Relaxed structures from a DFT study of interstitial Au in B4C (Cm)

They can include metastable forms and reference structures, such as a clean host or a free molecule. Learned potentials proposed many of the starting structures, and made any amorphous part.

A periodic cell (AuB96C24, charge -2, net moment 1 μB), relaxed in HSE06 with forces of up to 0.34 eV/Å left:
121
Lattice="-4.8622 0 8.8409 -8.7521 -5.594 -0.0004 8.7521 -5.594 0.0004" pbc="T T T"
C -2.627 -8.405 0.023
B -0.05 -5.604 0.026
C 1.723 -5.613 0.009
B -4.302 -2.817 0.015
B 4.41 -2.844 0.052
B 0.934 -9.727 0.463
B 0.875 -7.037 0.546
B 5.313 -6.978 0.544
B -3.446 -4.272 0.53
B 0.905 -1.421 0.54
B -3.466 -6.99 0.571
B 5.282 -4.264 0.569
B 0.868 -4.175 0.567
B -0.505 -10.217 1.344
B -6.339 -6.494 1.346
B -6.309 -4.68 1.294
B -1.966 -9.288 1.372
B -1.977 -7.508 1.389
B 3.848 -7.494 1.437
B 2.379 -6.52 1.379
B 2.372 -4.717 1.38
B -4.881 -3.712 1.42
B -1.95 -3.72 1.368
B -1.935 -1.914 1.378
B -0.52 -0.875 1.41
B -4.924 -7.513 1.454
B -0.562 -6.52 1.467
B -0.554 -4.707 1.471
B 3.825 -3.744 1.477
B 1.073 -9.688 2.18
B 0.923 -7.059 2.336
B -7.742 -7.003 2.253
B -3.421 -6.997 2.308
B -3.392 -4.244 2.276
B 0.927 -4.154 2.327
B 5.358 -4.249 2.315
B -3.383 -1.405 2.286
B -8.62 -5.45 2.693
B -2.541 -8.403 2.838
B 1.82 -5.604 2.812
B -6.876 -5.548 2.751
B -2.511 -2.847 2.823
B -4.35 -8.411 2.934
B 0.035 -5.615 2.939
B -4.289 -2.801 2.89
C -3.277 -5.615 3.125
C 5.501 -5.643 3.131
C 0.987 -2.763 3.112
C 1.033 -8.437 3.158
B -4.622 -5.617 3.59
B 4.15 -5.587 3.587
B -0.34 -2.328 3.72
B -0.298 -8.95 3.788
C -1.65 -8.365 4.14
C -5.964 -5.571 4.092
C 2.805 -5.561 4.081
B -9.416 -5.074 4.119
C -1.668 -2.958 4.158
C -5.111 -8.378 4.414
C -9.353 -6.541 4.364
C -0.675 -5.643 4.43
B -6.7 -2.77 4.383
C -4.976 -2.763 4.375
B 1.887 -2.782 4.422
B -2.352 -0.086 4.442
B -2.417 -5.644 4.463
B 2.896 -6.918 4.936
B -5.755 -4.179 4.936
B 2.798 -4.211 4.948
B -1.757 -9.681 5.007
B -1.537 -7.051 4.96
B -5.974 -6.944 4.968
B -1.522 -4.262 4.956
B -1.8 -1.698 5.104
B -4.48 -9.272 5.776
B -4.456 -7.48 5.78
B -0.016 -6.536 5.785
B -0.028 -4.751 5.793
B -4.274 -3.662 5.779
B -4.38 -1.876 5.751
B -3.1 -10.272 5.948
B -7.404 -7.558 5.943
B 1.487 -7.432 5.859
B -8.924 -6.793 5.896
B -2.988 -6.53 5.89
B -2.931 -4.723 5.89
B 1.376 -3.737 5.879
B -6.973 -3.524 5.896
B -3.05 -0.896 5.912
Au -8.545 -4.605 6.021
B -1.465 -7.056 6.716
B -5.885 -6.933 6.723
B 2.981 -6.927 6.698
B -5.63 -4.184 6.707
B -1.447 -4.242 6.726
B 2.887 -4.203 6.705
B -1.595 -1.506 6.84
B -1.743 -9.798 6.852
B -5.005 -8.367 7.228
B -0.581 -5.645 7.244
B -4.848 -2.75 7.222
B -6.77 -8.404 7.371
B -11.285 -5.641 7.395
B -2.389 -5.636 7.364
B -6.607 -2.732 7.361
B -9.588 -5.718 7.472
C 3.068 -5.569 7.511
C -5.776 -5.535 7.532
C -1.314 -8.391 7.582
B -7.278 -5.437 7.621
C -1.337 -2.917 7.599
B -2.686 -8.452 7.92
B 1.722 -5.596 7.991
B -2.657 -2.848 8.084
C -4.016 -8.36 8.468
C 0.391 -5.615 8.525
C -8.437 -5.67 8.567
C -3.995 -2.79 8.56
B -4.841 -11.168 8.834
C -11.906 -5.602 8.834
C -7.418 -2.809 8.834

A periodic cell (AuB96C24, charge -3), relaxed in HSE06 with forces of up to 0.29 eV/Å left:
121
Lattice="-4.8622 0 8.8409 -8.7521 -5.594 -0.0004 8.7521 -5.594 0.0004" pbc="T T T"
C -2.631 -8.409 0.027
B -0.064 -5.6 0.018
C 1.718 -5.611 0.007
B -4.297 -2.82 0.012
B 4.408 -2.851 0.068
B 0.947 -9.72 0.451
B 0.874 -7.034 0.538
B 5.315 -6.979 0.543
B -3.451 -4.281 0.532
B 0.903 -1.415 0.542
B -3.472 -6.987 0.582
B 5.284 -4.267 0.577
B 0.858 -4.17 0.565
B -0.496 -10.202 1.318
B -6.305 -4.676 1.295
B -1.963 -9.286 1.371
B -1.98 -7.51 1.391
B 3.848 -7.491 1.435
B -6.341 -6.493 1.35
B 2.373 -6.517 1.38
B 2.366 -4.713 1.382
B -4.879 -3.708 1.42
B -1.953 -3.716 1.365
B -1.934 -1.909 1.375
B -0.52 -0.86 1.402
B -4.923 -7.517 1.464
B -0.566 -6.519 1.463
B -0.56 -4.705 1.469
B 3.827 -3.749 1.49
B 1.075 -9.675 2.171
B 0.913 -7.059 2.337
B -7.754 -6.987 2.257
B -3.425 -7.003 2.314
B 5.366 -4.253 2.325
B -3.392 -4.24 2.277
B 0.918 -4.146 2.328
B -3.38 -1.403 2.284
B -6.884 -5.539 2.747
B -8.63 -5.415 2.665
B -2.533 -8.4 2.843
B 1.814 -5.599 2.811
B -2.508 -2.842 2.825
B -4.344 -8.414 2.941
B 0.03 -5.613 2.938
B -4.286 -2.795 2.889
C 5.51 -5.652 3.139
C -3.282 -5.613 3.129
C 0.976 -2.753 3.12
C 1.027 -8.435 3.162
B -4.629 -5.611 3.591
B 4.16 -5.584 3.591
B -0.342 -2.302 3.747
B -0.287 -8.974 3.865
C -1.65 -8.354 4.136
C -5.97 -5.564 4.09
C 2.811 -5.55 4.07
B -9.442 -5.086 4.056
C -1.669 -2.952 4.163
C -5.11 -8.375 4.416
C -9.364 -6.519 4.407
C -0.68 -5.638 4.431
C -4.976 -2.751 4.371
B 1.882 -2.783 4.428
B -6.695 -2.745 4.375
B -2.327 -0.104 4.447
B -2.42 -5.641 4.468
B 2.906 -6.904 4.929
B -5.776 -4.161 4.935
B 2.808 -4.21 4.946
B -1.702 -9.673 4.995
B -1.539 -7.051 4.962
B -5.984 -6.942 4.972
B -1.523 -4.257 4.959
B -1.78 -1.72 5.152
B -4.381 -1.865 5.748
B -4.466 -9.274 5.771
B -4.46 -7.48 5.777
B 1.491 -7.405 5.845
B -0.019 -6.531 5.781
B -0.031 -4.749 5.795
B -4.289 -3.656 5.781
B -3.069 -10.272 5.948
B -2.99 -6.53 5.892
B -2.937 -4.721 5.894
B 1.388 -3.755 5.879
B -7.017 -3.489 5.874
B -3.047 -0.889 5.923
B -7.425 -7.593 5.955
B -8.957 -6.849 5.958
Au -8.486 -4.718 5.961
B -1.461 -7.063 6.715
B -5.891 -6.933 6.721
B 2.977 -6.919 6.69
B -1.451 -4.25 6.732
B -5.66 -4.171 6.697
B 2.898 -4.207 6.701
B -1.69 -9.803 6.828
B -1.617 -1.546 6.863
B -5.002 -8.366 7.224
B -0.582 -5.65 7.243
B -4.864 -2.745 7.217
B -6.622 -2.724 7.345
B -6.768 -8.412 7.372
B -9.552 -5.747 7.441
B -11.244 -5.644 7.405
B -2.39 -5.642 7.363
C 3.077 -5.568 7.507
C -5.793 -5.53 7.523
C -1.301 -8.4 7.578
B -7.314 -5.449 7.594
C -1.357 -2.957 7.638
B -2.677 -8.486 7.89
B 1.73 -5.597 7.987
B -2.674 -2.841 8.094
C -4.002 -8.354 8.454
C 0.397 -5.616 8.523
C -8.434 -5.679 8.586
C -4.016 -2.783 8.559
B -4.827 -11.16 8.823
C -11.892 -5.595 8.832
C -7.42 -2.807 8.831

A periodic cell (AuB96C24, charge +4, net moment 1 μB), relaxed in HSE06 with forces of up to 0.33 eV/Å left:
121
Lattice="-4.8622 0 8.8409 -8.7521 -5.594 -0.0004 8.7521 -5.594 0.0004" pbc="T T T"
B 0.883 -9.754 0.504
B -3.492 -6.974 0.507
B 0.885 -7.048 0.505
B 5.153 -6.927 0.507
B -3.598 -4.285 0.505
B 0.908 -4.177 0.506
B 5.262 -4.241 0.507
B 0.91 -1.44 0.498
B -1.991 -9.296 1.326
B -1.986 -7.513 1.323
B -6.335 -6.488 1.317
B 2.359 -6.501 1.315
B -6.396 -4.716 1.308
B 2.415 -4.722 1.323
B -2.113 -3.796 1.276
B -2.121 -1.839 1.271
B -0.555 -10.275 1.418
B -4.923 -7.504 1.422
B 3.746 -7.499 1.411
B -0.561 -6.524 1.421
B -0.561 -4.771 1.385
B -5.001 -3.709 1.414
B 3.828 -3.713 1.423
B -0.559 -0.829 1.379
B 0.954 -9.755 2.265
B -7.681 -7.014 2.304
B -3.417 -6.98 2.257
B 0.951 -7.042 2.265
B 5.23 -6.959 2.262
B -3.52 -4.255 2.259
B 1.061 -4.199 2.304
B 5.338 -4.234 2.256
Au -0.701 -2.781 2.513
B -2.532 -8.404 2.778
B -6.912 -5.574 2.8
B 1.84 -5.633 2.797
B -4.311 -8.405 2.892
B -8.706 -5.578 2.902
B 0.044 -5.625 2.899
B -4.488 -2.811 2.894
B -2.789 -2.811 2.918
C 1.089 -8.4 3.079
C -3.306 -5.618 3.082
C 5.446 -5.598 3.086
C 1.212 -2.806 3.17
B -0.256 -8.398 3.56
B -4.643 -5.6 3.565
B 4.107 -5.612 3.564
C -1.595 -8.402 4.071
C -5.978 -5.591 4.087
C 2.773 -5.621 4.086
C -1.919 -2.817 4.205
B -6.623 -8.404 4.413
C -4.978 -8.402 4.407
C -9.471 -5.602 4.359
B -2.446 -5.625 4.402
C -0.72 -5.604 4.358
B 6.308 -5.593 4.404
B -6.831 -2.81 4.423
C -5.125 -2.81 4.403
B 0.395 -2.792 4.764
B -1.554 -9.767 4.921
B -1.551 -7.038 4.92
B 2.804 -6.977 4.95
B -5.857 -6.928 4.947
B 2.89 -4.285 4.946
B -5.947 -4.236 4.949
B -1.642 -4.168 4.942
B -1.642 -1.462 4.947
B -8.87 -6.58 5.668
B -0.037 -6.479 5.723
B -8.79 -4.735 5.721
B -0.12 -4.639 5.668
B -2.982 -10.291 5.847
B -4.392 -9.312 5.768
B -7.298 -7.497 5.849
B -4.387 -7.502 5.767
B 1.36 -7.488 5.845
B -7.392 -3.722 5.846
B -4.449 -3.712 5.77
B 1.447 -3.705 5.848
B -4.448 -1.913 5.766
B -2.981 -6.516 5.851
B -3.035 -4.715 5.862
B -3.033 -0.907 5.865
B -5.818 -6.961 6.702
B -1.45 -7.013 6.666
B 2.874 -6.986 6.694
B 2.927 -4.25 6.7
B -10.207 -4.197 6.669
B -5.879 -4.226 6.693
B -1.517 -4.176 6.696
B -1.52 -1.441 6.697
B -4.974 -8.402 7.219
B -9.35 -5.645 7.187
B -0.595 -5.566 7.184
B -5.001 -2.809 7.216
B -6.753 -8.402 7.347
B -11.147 -5.601 7.316
B -2.399 -5.608 7.315
B -6.808 -2.81 7.323
C -1.339 -8.397 7.47
C -5.731 -5.603 7.512
C 3.02 -5.607 7.509
C -1.354 -2.809 7.505
B -2.687 -8.397 7.954
B -7.071 -5.579 8.005
B 1.679 -5.635 8.003
B -2.704 -2.811 7.971
C -4.023 -8.401 8.487
C -8.426 -5.622 8.481
C 0.325 -5.592 8.48
C -4.038 -2.809 8.501
C -7.501 -8.403 8.805
B -0.523 -8.405 8.808
C -11.87 -5.601 8.797
B -4.839 -5.612 8.81
C -3.117 -5.607 8.8
C -7.555 -2.814 8.805
B -0.482 -2.811 8.825
B -4.838 -0.004 8.805

A periodic cell (AuB96C24, charge -4, net moment 1 μB), relaxed in HSE06 with forces of up to 0.28 eV/Å left:
121
Lattice="-4.8622 0 8.8409 -8.7521 -5.594 -0.0004 8.7521 -5.594 0.0004" pbc="T T T"
C -2.629 -8.404 0.03
B -0.075 -5.602 0.013
C 1.72 -5.615 0
B -4.302 -2.818 0.012
B 4.407 -2.839 0.059
B 0.945 -9.732 0.463
B 0.876 -7.039 0.536
B 5.312 -6.979 0.539
B -3.455 -4.277 0.533
B 0.901 -1.424 0.543
B -3.472 -6.979 0.58
B 5.28 -4.256 0.569
B 0.865 -4.175 0.552
B -0.502 -10.212 1.316
B -6.315 -4.683 1.31
B -1.965 -9.287 1.37
B -1.98 -7.509 1.39
B 3.85 -7.495 1.436
B -6.347 -6.494 1.352
B 2.374 -6.524 1.38
B 2.37 -4.721 1.373
B -4.884 -3.707 1.426
B -1.953 -3.713 1.361
B -1.936 -1.91 1.37
B -0.524 -0.872 1.403
B -4.925 -7.511 1.461
B -0.566 -6.521 1.459
B -0.557 -4.704 1.462
B 3.822 -3.736 1.478
B 1.055 -9.695 2.187
B 0.909 -7.07 2.338
B -7.759 -7.003 2.259
B -3.424 -7.002 2.315
B -3.391 -4.233 2.279
B 0.932 -4.158 2.315
B 5.35 -4.24 2.309
B -3.375 -1.398 2.279
B -8.678 -5.428 2.683
B -2.523 -8.402 2.844
B -6.902 -5.556 2.756
B 1.81 -5.607 2.808
B -2.495 -2.833 2.821
B -4.341 -8.413 2.941
B 0.03 -5.614 2.93
B -4.281 -2.791 2.89
C -3.284 -5.609 3.13
C 5.443 -5.632 3.099
C 1.017 -2.782 3.108
C 1.025 -8.445 3.167
B -4.632 -5.615 3.595
B 4.115 -5.56 3.582
B -0.266 -2.319 3.778
B -0.268 -9.041 3.895
C -1.636 -8.371 4.135
C -5.974 -5.573 4.096
C 2.783 -5.55 4.088
B -9.536 -5.16 4.055
C -1.642 -2.918 4.147
C -5.103 -8.382 4.426
C -0.676 -5.628 4.425
C -4.975 -2.752 4.372
B 1.903 -2.79 4.432
B -6.696 -2.749 4.374
B -2.478 -11.171 4.469
C -9.164 -6.57 4.483
B -2.41 -5.634 4.464
B 2.909 -6.909 4.933
B -5.783 -4.164 4.936
B -1.761 -9.677 5.01
B -1.527 -7.057 4.954
B -5.975 -6.952 4.983
B -1.522 -4.229 4.953
B 2.805 -4.21 4.961
B -1.745 -1.631 5.082
B -4.369 -1.874 5.748
B -4.475 -9.278 5.793
B -4.449 -7.485 5.788
B 1.498 -7.404 5.847
B -0.013 -6.523 5.775
B -0.03 -4.74 5.789
B -4.294 -3.663 5.779
B -3.109 -10.269 5.925
B -2.979 -6.529 5.888
Au -8.515 -4.705 5.925
B -2.934 -4.716 5.887
B 1.393 -3.751 5.89
B -7.03 -3.49 5.878
B -3.029 -0.901 5.899
B -7.392 -7.601 5.996
B -8.891 -6.849 6.004
B -1.451 -7.054 6.71
B -5.873 -6.943 6.733
B 2.986 -6.925 6.689
B -5.668 -4.176 6.697
B -1.448 -4.239 6.724
B 2.896 -4.212 6.716
B -1.708 -9.789 6.827
B -1.624 -1.522 6.849
B -4.988 -8.376 7.235
B -0.579 -5.64 7.235
B -4.865 -2.752 7.217
B -6.622 -2.727 7.344
B -6.746 -8.419 7.389
B -9.552 -5.732 7.442
B -11.247 -5.63 7.405
B -2.386 -5.638 7.355
C 3.078 -5.578 7.511
C -5.814 -5.536 7.519
C -1.302 -8.375 7.581
B -7.351 -5.438 7.563
C -1.346 -2.946 7.624
B -2.667 -8.524 7.905
B 1.731 -5.594 7.988
B -2.668 -2.793 8.048
C -3.993 -8.367 8.467
C 0.395 -5.61 8.519
C -8.441 -5.667 8.59
C -4.004 -2.789 8.55
B -4.825 -11.168 8.827
C -11.894 -5.604 8.835
C -7.424 -2.807 8.829

A periodic cell (AuB96C24, charge +3), relaxed in DD-RSH-CAM with forces of up to 0.38 eV/Å left:
121
Lattice="-4.8622 0 8.8409 -8.7521 -5.594 -0.0004 8.7521 -5.594 0.0004" pbc="T T T"
B 0.881 -9.757 0.51
B 0.887 -7.051 0.509
B -3.491 -6.971 0.508
B 5.158 -6.94 0.509
B -3.594 -4.268 0.504
B 0.904 -4.178 0.509
B 5.263 -4.24 0.507
B 0.906 -1.438 0.508
B -1.983 -9.302 1.327
B -1.983 -7.506 1.324
B -6.337 -6.495 1.324
B 2.366 -6.514 1.324
B -6.387 -4.7 1.32
B 2.415 -4.717 1.323
B -2.086 -3.821 1.25
B -2.085 -1.799 1.254
B -0.558 -10.271 1.417
B -4.926 -7.492 1.417
B 3.75 -7.492 1.399
B -0.558 -6.532 1.419
B -0.584 -4.764 1.369
B -5.003 -3.717 1.4
B 3.827 -3.718 1.42
B -0.578 -0.854 1.376
B 0.953 -9.764 2.264
B -7.687 -7.008 2.292
B -3.415 -6.98 2.254
B 0.953 -7.04 2.263
B 5.239 -6.96 2.255
B -3.513 -4.252 2.252
B 1.066 -4.197 2.297
B 5.338 -4.232 2.254
Au -0.722 -2.817 2.592
B -2.533 -8.403 2.773
B -6.913 -5.575 2.788
B 1.837 -5.634 2.789
B -4.312 -8.402 2.886
B -8.712 -5.587 2.89
B 0.038 -5.623 2.891
B -4.487 -2.809 2.883
B -2.801 -2.807 2.938
C 1.086 -8.402 3.082
C -3.306 -5.617 3.082
C 5.446 -5.595 3.086
C 1.236 -2.801 3.144
B -4.647 -5.592 3.549
B -0.26 -8.403 3.553
B 4.104 -5.617 3.55
C -1.598 -8.403 4.07
C -5.979 -5.588 4.082
C 2.771 -5.622 4.082
C -1.965 -2.817 4.242
B -6.62 -8.402 4.403
C -4.976 -8.4 4.403
B 1.923 -8.404 4.418
C -9.472 -5.601 4.356
B -2.45 -5.624 4.403
C -0.722 -5.603 4.357
B 6.306 -5.593 4.404
C -5.124 -2.808 4.397
B 0.403 -2.78 4.734
B -1.557 -9.766 4.921
B -1.552 -7.04 4.919
B 2.805 -6.976 4.946
B -5.857 -6.924 4.942
B 2.889 -4.287 4.942
B -5.945 -4.236 4.946
B -1.654 -4.167 4.955
B -1.652 -1.463 4.957
B -8.872 -6.577 5.666
B -0.039 -6.482 5.725
B -8.791 -4.732 5.72
B -0.123 -4.642 5.669
B -2.984 -10.288 5.85
B -4.393 -9.311 5.766
B -7.299 -7.494 5.843
B -4.389 -7.501 5.766
B 1.361 -7.488 5.842
B -7.391 -3.722 5.843
B -4.448 -3.712 5.771
B 1.442 -3.706 5.84
B -4.448 -1.912 5.767
B -2.981 -6.521 5.852
B -3.04 -4.723 5.87
B -3.036 -0.9 5.872
B -5.819 -6.959 6.7
B -1.451 -7.018 6.668
B 2.875 -6.984 6.693
B 2.926 -4.252 6.698
B -10.208 -4.194 6.671
B -5.877 -4.227 6.693
B -1.518 -4.18 6.703
B -1.52 -1.439 6.704
B -4.975 -8.402 7.219
B -9.348 -5.641 7.191
B -0.592 -5.571 7.188
B -5 -2.808 7.218
B -6.758 -8.402 7.345
B -11.149 -5.598 7.326
B -2.399 -5.614 7.323
B -6.808 -2.809 7.325
C -1.335 -8.398 7.472
C -5.728 -5.604 7.511
C 3.022 -5.606 7.509
C -1.356 -2.81 7.508
B -2.681 -8.402 7.967
B -7.066 -5.576 8.018
B 1.686 -5.634 8.019
B -2.703 -2.809 7.987
C -4.022 -8.403 8.487
C -8.424 -5.615 8.481
C 0.328 -5.595 8.483
C -4.04 -2.808 8.502
C -7.501 -8.401 8.805
B -0.516 -8.402 8.815
B -13.588 -5.599 8.81
C -11.87 -5.599 8.805
B -4.832 -5.615 8.809
C -3.115 -5.61 8.805
C -7.537 -2.81 8.813
B -0.479 -2.809 8.827

A periodic cell (AuB96C24, charge +2, net moment 1 μB), relaxed in DD-RSH-CAM with forces of up to 0.45 eV/Å left:
121
Lattice="-4.8622 0 8.8409 -8.7521 -5.594 -0.0004 8.7521 -5.594 0.0004" pbc="T T T"
B 0.851 -9.725 0.514
B 0.85 -7.055 0.513
B 5.247 -6.958 0.52
B -3.399 -6.942 0.457
B -3.507 -4.23 0.52
B 0.811 -4.187 0.486
B 5.359 -4.249 0.456
B 0.814 -1.406 0.488
B -1.953 -9.278 1.332
B -1.953 -7.507 1.329
B -4.791 -7.085 1.322
B -6.37 -6.303 1.296
B 2.374 -4.894 1.289
B 3.965 -4.108 1.314
B -2.012 -3.698 1.343
B -2.008 -1.9 1.341
B -0.57 -10.255 1.422
B 3.808 -7.496 1.434
B 2.353 -6.596 1.374
B -0.573 -6.521 1.422
B -0.605 -4.702 1.421
B -6.398 -4.598 1.369
B -4.946 -3.687 1.436
B -0.603 -0.887 1.425
Au 2.532 -2.81 1.802
B 0.911 -9.729 2.281
B 0.907 -7.05 2.28
B 5.318 -6.965 2.273
B -7.908 -6.937 2.315
B -3.369 -6.938 2.277
B -3.436 -4.22 2.273
B 0.839 -4.247 2.311
B 5.383 -4.247 2.275
B -2.52 -8.389 2.782
B 1.78 -5.647 2.806
B -6.969 -5.539 2.807
B -2.581 -2.796 2.793
B -0.019 -5.638 2.919
B -8.768 -5.544 2.92
B -4.362 -2.794 2.906
B -4.246 -8.385 2.973
C 1.059 -8.389 3.118
C -3.28 -5.578 3.109
C 5.473 -5.605 3.11
C 0.98 -2.788 3.187
B -0.273 -8.391 3.619
B -4.637 -5.579 3.572
B 4.116 -5.609 3.574
B -0.377 -2.8 3.587
C -1.619 -8.39 4.094
C -5.989 -5.591 4.064
C 2.761 -5.594 4.062
C -1.687 -2.795 4.112
C -5.053 -8.389 4.415
B -11.186 -5.594 4.434
C -9.471 -5.582 4.406
B -2.433 -5.592 4.433
C -0.721 -5.604 4.405
B -6.807 -2.797 4.42
C -5.084 -2.797 4.389
B 1.912 -2.796 4.474
B 2.815 -6.954 4.937
B -5.941 -6.949 4.937
B -5.939 -4.233 4.938
B 2.81 -4.238 4.937
B -1.574 -9.747 4.954
B -1.575 -7.034 4.953
B -1.574 -4.161 4.958
B -1.576 -1.433 4.959
B -4.43 -9.295 5.76
B -4.428 -7.491 5.758
B -8.814 -6.492 5.768
B -0.063 -6.5 5.763
B -8.814 -4.691 5.762
B -0.06 -4.698 5.765
B -4.436 -3.699 5.756
B -4.433 -1.9 5.753
B -3.01 -10.273 5.86
B -7.384 -7.473 5.867
B 1.369 -7.477 5.85
B -3.011 -6.502 5.86
B -3.013 -4.685 5.862
B -7.385 -3.704 5.853
B 1.367 -3.709 5.869
B -3.016 -0.901 5.867
B -1.493 -9.757 6.698
B -5.857 -6.964 6.68
B -1.495 -7.021 6.696
B 2.892 -6.964 6.684
B -5.864 -4.221 6.683
B -1.492 -4.176 6.7
B 2.893 -4.22 6.68
B -1.494 -1.414 6.7
B -4.984 -8.389 7.198
B -9.373 -5.585 7.213
B -0.62 -5.6 7.213
B -5.004 -2.796 7.197
B -6.756 -8.389 7.315
B -11.172 -5.578 7.329
B -2.42 -5.606 7.328
B -6.79 -2.795 7.327
C -1.354 -8.389 7.521
C -5.718 -5.601 7.496
C 3.038 -5.583 7.497
C -1.335 -2.795 7.52
B -7.069 -5.551 7.933
B 1.687 -5.638 7.931
B -2.718 -2.795 7.877
B -2.704 -8.389 7.976
C -4.049 -8.392 8.483
C -8.394 -5.563 8.471
C 0.361 -5.626 8.468
C -4.043 -2.794 8.479
B -4.886 -11.161 8.825
B -9.18 -8.393 8.794
C -7.447 -8.391 8.797
B -0.486 -8.391 8.836
C -11.923 -5.573 8.799
B -4.889 -5.621 8.823
C -3.177 -5.616 8.793
C -7.515 -2.797 8.817

A periodic cell (AuB96C24, charge +1), relaxed in DD-RSH-CAM with forces of up to 0.12 eV/Å left:
121
Lattice="-4.8622 0 8.8409 -8.7521 -5.594 -0.0004 8.7521 -5.594 0.0004" pbc="T T T"
B 0.845 -9.721 0.517
B 0.846 -7.06 0.517
B 5.244 -6.954 0.52
B -3.409 -6.937 0.465
B 5.352 -4.251 0.461
B -3.506 -4.233 0.519
B 0.824 -4.189 0.499
B 0.827 -1.402 0.499
B -1.96 -9.278 1.335
B -1.962 -7.504 1.332
B -4.797 -7.138 1.33
B -6.336 -6.283 1.282
B 2.427 -4.915 1.273
B 3.962 -4.057 1.318
B -2.013 -3.697 1.344
B -2.012 -1.898 1.343
B -0.575 -10.253 1.421
B 3.803 -7.498 1.43
B 2.341 -6.603 1.364
B -0.576 -6.524 1.422
B -0.602 -4.701 1.422
B -6.41 -4.59 1.359
B -4.949 -3.689 1.432
B -0.602 -0.887 1.425
Au 2.484 -2.807 1.812
B 0.907 -9.73 2.277
B 0.906 -7.049 2.276
B 5.311 -6.964 2.272
B -7.912 -6.942 2.314
B -3.38 -6.933 2.271
B 5.374 -4.254 2.269
B -3.44 -4.222 2.271
B 0.834 -4.24 2.318
B -2.538 -8.39 2.784
B 1.787 -5.645 2.791
B -6.965 -5.54 2.792
B -2.591 -2.796 2.792
B -4.275 -8.388 2.936
B -8.764 -5.552 2.915
B -0.012 -5.634 2.916
B -4.367 -2.796 2.9
C 1.054 -8.39 3.117
C -3.272 -5.58 3.112
C 5.48 -5.605 3.114
C 0.949 -2.791 3.228
B -4.636 -5.595 3.545
B 4.116 -5.59 3.548
B -0.281 -8.392 3.604
B -0.391 -2.797 3.639
C -1.623 -8.39 4.091
C -5.985 -5.591 4.056
C 2.765 -5.593 4.056
C -1.714 -2.796 4.117
C -5.056 -8.388 4.412
B 1.944 -8.391 4.416
B -11.181 -5.599 4.433
C -9.468 -5.582 4.405
B -2.429 -5.59 4.433
C -0.717 -5.602 4.405
C -5.084 -2.796 4.387
B -6.837 -8.389 4.481
B 2.817 -6.952 4.932
B -5.937 -6.949 4.936
B -5.934 -4.234 4.931
B 2.816 -4.236 4.935
B -1.574 -9.748 4.952
B -1.57 -7.033 4.95
B -1.58 -4.159 4.965
B -1.576 -1.433 4.964
B -4.426 -9.291 5.758
B -4.425 -7.492 5.757
B 1.37 -7.478 5.846
B -8.812 -6.495 5.768
B -0.061 -6.496 5.761
B -8.814 -4.693 5.759
B -0.059 -4.694 5.767
B -7.383 -3.707 5.848
B -4.434 -3.697 5.755
B -4.433 -1.898 5.753
B -3.007 -10.276 5.856
B -7.378 -7.474 5.873
B -3.007 -6.504 5.856
B -3.013 -4.689 5.866
B 1.374 -3.708 5.876
B -3.013 -0.902 5.869
B -1.492 -9.758 6.696
B -5.854 -6.964 6.681
B -1.491 -7.022 6.694
B 2.892 -6.964 6.681
B -5.862 -4.222 6.68
B -1.493 -4.175 6.706
B 2.899 -4.221 6.68
B -1.491 -1.418 6.706
B -4.982 -8.389 7.196
B -9.369 -5.586 7.212
B -0.617 -5.599 7.212
B -5.005 -2.795 7.194
B -6.75 -8.39 7.322
B -11.17 -5.576 7.329
B -2.418 -5.612 7.329
B -6.792 -2.796 7.324
C -1.357 -8.39 7.521
C -5.71 -5.6 7.497
C 3.045 -5.585 7.496
C -1.336 -2.795 7.531
B -7.061 -5.556 7.934
B 1.695 -5.634 7.931
B -2.712 -2.796 7.915
B -2.706 -8.389 7.985
C -4.054 -8.389 8.483
C -8.386 -5.562 8.466
C 0.37 -5.625 8.463
C -4.053 -2.794 8.473
B -4.88 -11.164 8.827
B -9.167 -8.395 8.817
C -7.454 -8.389 8.791
B -0.486 -8.392 8.836
C -11.913 -5.556 8.803
B -4.88 -5.617 8.827
C -3.162 -5.629 8.802
C -7.515 -2.795 8.817
